Calculated properties

Crystal	Symmetry	Case	Method	Remark	Result
one yttrium atom on an unsupported 1T-PtSe$_{2}$ monolayer with two selenium vacancies, one on each side, at the closest possible distance	-	-	HSE06+rVV10 on r2SCAN+rVV10 geometries	the same calculation in r2SCAN+rVV10 missed its lab check; a lower state that displaces an atom of the sheet isn't counted	E$_{ads}$ at the most favorable site, referenced to the isolated atom, positive for binding 7.49 eV; energy at the most stable site relative to an adatom on the pristine sheet -2.74 eV
surface reaction cyclo[C(CH$_{2}$CH$_{3}$)CH(O)CHCHCH](ads) → cyclo[C(CHCH$_{3}$)CH(O)CHCHCH](ads) + H(ads) on Rh(100)	-	-	r2SCAN+rVV10//rev-vdW-DF2	not checked against measurements	reaction energy with each species adsorbed separately -0.18 eV
hexagonal lanthanum sesquioxide	No. 164	defect pair of Sr replacing La and a H interstitial, most stable configuration of each charge state	r²SCAN	the pair may not be bound; not checked against measurements	algebraically smallest eigenvalue of P$_{ij}$, the elastic dipole tensor, in the -2 charge state with E$_{F}$ at the valence-band edge (positive if the crystal expands) 1.0 eV; second-largest principal value of the elastic dipole tensor P$_{ij}$ at q = -2 with the Fermi level at the valence band edge (positive sign for expansion) 9.7 eV; highest principal component of the elastic dipole tensor, P$_{max}$ (charge state -2, Fermi level at the valence band maximum, positive for expansion of the host) 10.1 eV
m-phase HfO$_{2}$ (P21/c) containing lanthanum at 6.25% and phosphorus at 6.25% of all cations	-	zero stress, one Hf$_{28}$La$_{2}$P$_{2}$O$_{64}$ special quasirandom structure (SQS)	HSE06 on r2SCAN+rVV10 geometries	not checked against measurements	computed band-gap energy (counting any defect levels) 5.34 eV
monoclinic hafnium(IV) oxide	No. 14	defect pair of Sn replacing Hf and a N interstitial, charge 0, spin 1/2, about C1 symmetry, nucleus: Hf with 6 O at 2.03 to 2.23 Å and 1 N at 2.41 Å, 2.41 Å from the atom with the most spin	DD-PBE0 on HSE06 geometries	the isotropic part lacks core polarization	isotropic hyperfine coupling constant of ¹⁷⁷Hf 40.5 MHz; axial part (A∥ − A$_{iso}$)/2 of the ¹⁷⁷Hf hyperfine tensor 5.52 MHz
Ge(111), with one H on each top Ge atom, after adsorbing 21.7 O per nm²	-	reaction H2O(g) → O(surface) + H2(g), 1.25 nm² cell	rev-vdW-DF2//r2SCAN+rVV10	r2SCAN+rVV10 missed its lab check on metals; a rebuilt layer, which a real surface needn't reach	mean differential reaction energy over the range from zero to this coverage -0.09 eV
a-In-Ga-O (cation ratio In:Ga = 1:1)	-	Ga atom (with a share of the trapped electrons; neighbours O at 1.87, 1.89 and 1.89 Å; nearest metal Ga at 2.40 Å; 3.89 Å from the defect) at interstitial H (charge -1; as a hydroxyl; nearest metals Ga at 2.6 Å, In at 2.6 Å, In at 2.6 Å, Ga at 3.1 Å and In at 3.2 Å)	r²SCAN	not checked against measurements; a learned potential made the glass; it may ionize in a larger cell; metals trap two of the electrons, and in HSE06 such forms are almost never as stable as charge +1; includes a lasting rearrangement of the glass; without the cell's charged background, about 0.2 eV higher per unit of positive charge; with the core hole its sign may differ	initial-state Ga 1s core-level binding energy shift relative to the Ga average in the defect-free film -0.48 eV; initial-state Ga 1s core-level binding energy shift relative to the same atom in the defect-free structure -0.40 eV
oxygen vacancy in 3:1:2 amorphous In-Al-Zn oxide (In:Al:Zn cation ratio)	-	-	DD-PBE0	a learned potential made the glass; not checked against measurements; some of its traps are shallow in r2SCAN, and may ionise in a larger cell	standard deviation of the (+2/0) charge transition level over sites 0.39 eV; standard deviation of the (+2/0) charge transition level over sites, after any downhill hop in each charge state 0.37 eV; SD over sites of the +2/0 charge transition level, without a site change between charge states 0.36 eV
CuAl$_{2}$ (copper dialuminide)	No. 140	freestanding 1.12-nm-thick (101)-oriented thin film, 18 atomic layers thick, terminated on each side by Al 0.34 Å above the next Cu plane before relaxation, ordered top-side Cl adsorption at 4.3×10¹⁴ atoms/cm², [010] transport at 300 K	PBEsol on rescaled r2SCAN geometries	not checked against measurements; for the clean film: partly reconstructed from the ideal cut	ballistic conductance ratio G/G$_{clean}$ (same crystallographic direction) 0.784
a-In-Zn-O (cation ratio In:Zn = 2:1)	-	O atom (neighbours In at 2.07 Å (which has 5 O), In at 2.12 Å (5 O), In at 2.16 Å (5 O)), no defects, quench #7, broadening = 1 eV, energy calibrated to expt. ZnO peak	LAK with a full core hole on r2SCAN geometries	not checked against measurements; a learned potential made the glass	O K-edge XANES peak height (absolute cross section, peak 1 of 5) 0.95 Mb; maximum cross-section σ$_{max}$ of O K-edge absorption peak 2 of 5 0.84 Mb; maximum cross-section of the 3rd of 5 peaks in the O K-edge absorption spectrum 0.75 Mb; O K-edge XAS intensity at the top of peak 4 of 5 (as a cross section) 0.43 Mb; O K-edge XAS intensity at the top of peak 5 of 5 (as a cross section) 0.37 Mb
the first intermediate in the aqueous cleavage of the Si-O bond of Si(OH)3-OSi(OH)3 (a cluster model of SiO2) by HF	-	1 further explicit water, etchant at 1 mol/L, associative path; at this point: adduct	ωB97M-V/SMD//B3LYP-D4	-	Wiberg bond index (WBI) for the Si-O bond to the departing group 0.55; q$_{IAO}$(central Si) 1.93 e; intrinsic atomic orbital (IAO) charge of the departing oxygen -1.05 e; new-bond Si–F Wiberg index 0.49
zinc-blende ZnS	No. 216	defect pair of Ag replacing Zn and Al replacing Zn, charge 0, atom: Ag with 4 S at 2.48 to 2.51 Å, part of the defect	HSE06 ΔSCF on r2SCAN geometries	such values missed their lab check, which had only other elements	ΔE$_{B}$(Ag 3d) relative to Ag_Zn (q = -1) 0.48 eV
a-In-Ga-O (cation ratio In:Ga = 1:2)	-	O atom (bonded to 1 In and 2 Ga at 1.81 to 2.11 Å), non-defective cell, melt-quench realization 6	r2SCAN with semicore states	such values missed their lab check; a learned potential made the glass	¹⁷O quadrupole coupling C_Q (eQV_zz/h) 5.58 MHz
BN (boron nitride)	No. 216	defect pair of S replacing N and a vacancy on the B sublattice, spin-1/2 center with charge +1, near-Cs symmetry	PBEsol on HSE06 geometries	may be spin-contaminated	total spin population on the B atoms 0.07 electrons; total spin population on the N atoms 0.89 electrons; total spin population on the S atoms 0.05 electrons
amorphous In-Ga-Zn-O (In:Ga:Zn = 2:3:1)	-	O atom (bonded to 1 In and 2 Ga; 3.67 Å from the defect) at an O vacancy (charge +2; the missing O was bonded to 1 In and 2 Ga; nearest metals Ga at 2.2 Å, In at 2.2 Å, Ga at 2.8 Å, Zn at 3.0 Å and In at 3.1 Å)	LAK on r2SCAN geometries	such values missed their lab check; a learned potential made the glass	¹⁷O quadrupole coupling C_Q (eQV_zz/h) 5.23 MHz
Ni$_{3}$Si (trinickel silicide)	No. 221	vanadium diffusing interstitially	RPBE on r2SCAN geometries	-	V magnetic moment in the lowest-energy configuration 0.53 μB
hydroxylated α-Al2O3(0001), with 15.3 bridging OH per nm²	-	band of the O-H stretch of hydrogen-bonded OH bonded to two Al and Zn (the lower in wavenumber of 2 such; one mode per cell) at the reacting site after the step O-SiMe3* + ZnEt2 → O-ZnEt* + SiMe3Et (earlier: SiMe3(NMe2) binds at O-H and loses NMe2 as HNMe2), 1.4 nm² cell	GGA-PBEsol	such values missed their lab check in r2SCAN+rVV10; another conformer than in r2SCAN+rVV10; the product may have lower forms	harmonic normal-mode frequency 3325 cm^-1
boron substituting for silicon with added hydrogen close to the interface between HfO$_{2}$ and Si(001)	-	0.0 Å from the upper (001) face of Si, interface 1, into amorphous HfO$_{2}$	HSE	one site in one model; the passivant doesn't stay bonded at the defect; not checked against measurements	binding energy E$_{B}$ in the n-type limit (E$_{F}$ at the Si CBM, reference: H interstitial 7.9 Å into the Si, positive means bound) 1.44 eV
gaseous TaH2	-	name: tantalum dihydride	r2SCAN-D4//ωB97X-D3(BJ)	not checked against measurements; a ground state's spin is unsure; not a one-electron transition, so may not be a spectrum's first strong band; this method's vertical and adiabatic electronic energies are in an impossible order, so at least one is poor	electron affinity at the fixed neutral geometry 0.84 eV
TiN(001)–amorphous Ta$_{2}$O$_{5}$–TiN(001) junction with O added at an areal density of 5.2 nm⁻²	-	O atom (bonded to 1 Al at 1.79 Å and 1 Ta at 1.87 Å with an angle of 144°; bonded to the added Al; 2.0 Å into the amorphous Ta2O5 from the electrode's outer plane) at Al on Ti's site (0.3 Å outside the electrode's outer plane) in a stack	r2SCAN ΔSCF	atoms' shifts narrowly missed their lab check; one small model of the interface; the shift's zero is unsure by a few tenths of an eV	O 1s binding energy shift with respect to the average in defect-free amorphous Ta$_{2}$O$_{5}$ at 3–5.5 Å from the metal -0.58 eV
Zn-doped GaSb (F-43m, 6.25% of Ga sites substituted, 1.1×10²¹ cm⁻³)	-	ordered doping with neutral centers, lattice parameters constrained to undoped r2SCAN+rVV10 values, excluding spin-orbit coupling	LAK on r2SCAN geometries	not checked against measurements	host-core-aligned shift of the valence band maximum (VBM) with doping 0.125 eV; Bloch character retained by the valence band edge 98 %; projection of the VBM state onto Zn 2.2 %; CBM energy of the doped crystal relative to the pristine CBM, after alignment at the host cores 0.121 eV; fraction of spectral weight preserved at the conduction band edge 95 %; Zn character of the CBM 1.3 %
hydroxyl-covered anatase TiO$_{2}$(001) with a terminal OH density of 4.7 × 10¹⁴ cm⁻²	-	F atom (bonded to 2 Ti of the surface) of reacted NF3 (split into NO (with O from the slab, with no bond to the surface) and 3 × F (on Ti)), surface concentration Γ = 0.78 nm⁻²	HSE06 ΔSCF on r2SCAN+rVV10 geometries	its lab check passed, but had no case like this; the real surface's full reconstruction is left out; other products may be lower	binding energy E$_{b}$ of the fluorine 1s level with respect to the vacuum level of the surface without adsorbates (calibrated to one measured line) 690.61 eV
Pt2Al3	P-3m1	free-standing 1.48 nm thick (01-12) film, 21 atomic layers	r²SCAN	this method missed its lab check on elements' work functions	electron work function 4.75 eV
SiHCl$_{3}$ on α-cristobalite SiO$_{2}$(101) with 4.9 F/nm²	-	associative (non-dissociative) adsorption at 0.61 nm⁻²	r2SCAN+rVV10	-	net Bader charge of the adsorbate 0.02 e; vacuum-level change caused by the adsorbate -0.21 eV
lone Mn ad-atom on Al(100)	-	-	r2SCAN+rVV10	this method missed its lab check on metal adatoms	E$_{ad}$, free-atom reference (negative for exothermic adsorption) -2.669 eV
Mo$_{3}$Si (trimolybdenum silicide)	No. 223	Be replacing Mo	optB86b-vdW on r2SCAN geometries	not checked against measurements	heat of solution of beryllium (references: bulk Be and bulk Mo) 1.42 eV
aluminum-doped, cation-deficient ZnO, hexagonal BN-like polymorph with planarity enforced, 4.17% dopant and 2.08% compensating vacancies on cation sites	-	zero stress, one Zn$_{45}$Al$_{2}$O$_{48}$ special quasirandom structure (SQS)	GGA-PBEsol	not checked against measurements	energy relative to the wurtzite-type (B4) structure 104.9 meV per formula unit
Si-C bond oxidation of Si(OH)F$_{2}$-CH$_{2}$SiH$_{3}$ (cluster model for SiC or SiCO) by aqueous H$_{2}$SO$_{5}$	-	3 additional explicit water molecules, 1 M preassociated etchant, stepwise oxidation	ωB97M-V/SMD//B3LYP-D4	this method missed its lab check; probably too high, as this functional overestimates saddles with a long O-O bond	overall free-energy barrier ΔG‡ (25 °C, largest climb from the reactants or any earlier minimum) 134.1 kJ/mol; log10(k$_{Eyring}$/s⁻¹) per bond at 25 °C with 1 mol/L pre-associated etchant -10.7
protolytic elimination of HCl from WO(OH)2Cl2 + H2O to form WO(OH)3Cl in the gas phase	-	-	PBE0-D3(BJ)//ωB97X-D3(BJ)	the same calculation in ωB97M-V missed its lab check on transition metals' reaction enthalpies	enthalpy of reaction at 298 K 16.0 kJ/mol
reaction NiCp(NO)* → Ni(cyclo[CCHCHCHCH])(NO)* + H* on Ni/Si-terminated NiSi(111) precovered with 1.9 (Cp) per nm²	-	A = 1.54 nm²	harmonic transition-state theory on optB88-vdW//rev-vdW-DF2	the same calculation in rev-vdW-DF2 missed its lab check on clean surfaces' barriers; may be too fast, as any rise to the separated fragments isn't counted	log10 k$_{f}$(200 °C) in s⁻¹ -1.2; log10 k$_{f}$(300 °C) in s⁻¹ 1.2; log10 k$_{f}$(400 °C) in s⁻¹ 2.9; log10 of the unblocked reaction probability per gas-surface encounter at 300 °C (no blocking by the layer) 0.0
a single S adatom on Ag(111)	-	-	r2SCAN+rVV10	this method missed its lab check on barriers	hopping barrier along the easiest diffusion direction 0.184 eV
a-Ga-Zn-O (cation ratio Ga:Zn = 1:1)	-	Ga atom (neighbours O at 1.75, 1.76 and 1.79 Å; nearest metal Ga at 2.95 Å; 2.86 Å from the defect) at an O vacancy (charge +2; the missing O was bonded to 2 Ga and 1 Zn; nearest metals Zn at 2.0 Å, Ga at 2.2 Å, Ga at 2.9 Å, Zn at 3.3 Å and Ga at 3.5 Å)	r²SCAN	such values missed their lab check; a learned potential made the glass	⁷¹Ga quadrupolar coupling constant C_Q 61.0 MHz; asymmetry parameter η of the electric field gradient tensor 0.33